| crystal | symmetry | case | method | remark | ⁷³Ge hyperfine principal value A1 (ordered by increasing magnitude) [MHz] | ⁷³Ge principal hyperfine coupling constant of intermediate magnitude [MHz] | principal ⁷³Ge HFCC of greatest magnitude [MHz] |
|---|---|---|---|---|---|---|---|
| zinc-blende SiGe | F-43m | vanadium in an interstitial position, an ordered alloy, charge +1, spin 2, about Td symmetry, nucleus: Ge with 4 Si at 2.40 Å, 6.21 Å from the atom with the most spin, mean of 24 alike | HSE06 | the ground state is unsure; a mean over unlike nuclei or directions; the isotropic part lacks core polarization | -0.39 | -0.42 | -0.53 |